At the PBE0-D3(BJ) level, the gas-phase reaction Pb(OtBu)2 → Pb(OtBu) + OtBu (remark: not checked against measurements) shows a bond dissociation enthalpy at 298 K of 262.2 kJ/mol and a reaction entropy at 298 K and 1 bar of 187 J/(mol K).
At the ωB97M-V//PBE0-D3(BJ) level, the gas-phase reaction Pd(allyl)(hfac) → Pd(hfac) + allyl (hfac: hexafluoroacetylacetonato) (remark: not checked against measurements; unsure, as CCSD(T) disagrees) shows a bond dissociation enthalpy at 298 K of 277.7 kJ/mol, a Gibbs energy of reaction at 298 K and 1 bar of 219 kJ/mol, a Gibbs energy of reaction at 500 K and 1 bar of 178 kJ/mol and a Gibbs energy of reaction at 700 K and 1 bar of 137 kJ/mol.
At the ωB97M-V//PBE0-D3(BJ) level, the gas-phase reaction CF2Cl2 → CFCl2 + F shows a bond dissociation enthalpy at 298 K of 481.3 kJ/mol, a Gibbs energy of reaction at 298 K and 1 bar of 435 kJ/mol, a Gibbs energy of reaction at 500 K and 1 bar of 403 kJ/mol and a Gibbs energy of reaction at 700 K and 1 bar of 371 kJ/mol.
According to PBE0-D3(BJ), the gas-phase reaction MoOCl3 → MoOCl2 + Cl has a bond dissociation enthalpy at 298 K of 325.8 kJ/mol and a reaction entropy at 298 K and 1 bar of 128 J/(mol K).
At the CCSD(T)//PBE0-D3(BJ) level, the gas-phase reaction AlCl(OH)2 → AlCl(OH) + OH (remark: not checked against measurements) shows a bond dissociation enthalpy at 298 K of 536.4 kJ/mol.
According to r2SCAN-D4//PBE0-D3(BJ), the gas-phase reaction Zr(OMe)3(OtBu) → Zr(OMe)2(OtBu) + OMe (remark: not checked against measurements) has a bond dissociation enthalpy at 298 K of 443.1 kJ/mol.
At the PBE0-D3(BJ) level, the gas-phase reaction Hf(NHMe)4 → Hf(NHMe)3 + NHMe (remark: not checked against measurements) shows a bond dissociation enthalpy at 298 K of 389.7 kJ/mol and a reaction entropy at 298 K and 1 bar of 176 J/(mol K).
According to CCSD(T)//PBE0-D3(BJ), the gas-phase reaction BH3(SMe2) → BH3 + Me2S has a bond dissociation enthalpy at 298 K of 103.0 kJ/mol.